Calculated properties

Calculations on an F atom (in F4H3N2W; bonded to W) of the adsorbed product of the step O-WF5* + N2H4 → O-WF4(NHNH2)* + HF (earlier: WF6 binds at O-H and loses F as HF) on α-cristobalite SiO₂(101) surface with 4.9 single silanol groups per nm² (coverage 0.61 per nm²) with PBEsol ΔSCF on r2SCAN+rVV10 geometries (remark: not checked against measurements; the product may have lower forms; less sure, as electrons probably drifted into a level that the hole pulls down) yield a core-level F 1s binding-energy shift (relative to F bonded to W in gaseous WF6) of -2.20 eV.
Calculations on the Be-F pair (Be_Si–F_C) in 4H-SiC (space group P6₃mc, No. 186) (4H polytype, charge -1, on the C site with 4 Si at 1.89 Å and the Si site with 4 C at 1.89 to 1.90 Å, atom: F with 1 Si at 1.67 Å and 1 Be at 1.93 Å, part of the defect) with HSE06 ΔSCF on r2SCAN geometries (remark: such values missed their lab check, which had only other elements) yield a core-level F 1s binding-energy shift (relative to F on C's site at charge +1) of -1.83 eV.
With PBEsol ΔSCF on r2SCAN+rVV10 geometries, we obtain for an F atom (in F4Mo; bonded to Mo, and to Ga of the surface) of the adsorbed product of the step O-H* + O-MoF5* → (O)2MoF4* + HF (earlier: MoF6 binds at O-H and loses F as HF) on non-crystalline InGaZnO₄ carrying 6.9 OH per nm² of surface (coverage 0.86 per nm²) (remark: not checked against measurements; one small patch, and a learned potential made the glass; the surface is metastable, as it has a lower form; the product may have lower forms) a core-level F 1s binding-energy shift (relative to F bonded to Mo in gaseous MoF6) of -2.85 eV.
Calculations on an F atom (in F5Mo; bonded to Mo; F-Mo 1.85 Å) of reacted MoF6 (split into F5Mo (on O and Sn) and F (on Sn)) on bare rutile SnO2(110) (coverage 0.78 per nm²) with HSE06 ΔSCF on r2SCAN+rVV10 geometries (remark: not checked against measurements; other products may be lower; less sure, as electrons probably drifted into a level that the hole pulls down) yield a core-level F 1s binding-energy shift (relative to F bonded to Mo in gaseous MoF6) of -1.80 eV.